Simulation summary

1. 4H-SiC (space group P63mc), F on C's site, 4H polytype, hexagonal (h) C site, neutral, 1 unpaired electron, F relaxed off the site, averaged over directions: HSE06 (partly with r²SCAN force constants) + T-matrix and Boltzmann transport (remark: the same calculation in r2SCAN missed its lab check; leaves out scattering by the defect's spin or reorientation; may not be converged in the phonon mesh; from a small supercell, whose images affect the defect strongly; rough, as a distortion around the defect is nearly unstable) threshold defect concentration (lowering the lattice thermal conductivity at 300 K by 10%) 1.5e+18 cm⁻³, threshold defect concentration (lowering the lattice thermal conductivity at 300 K by 50%) 3.2e+19 cm⁻³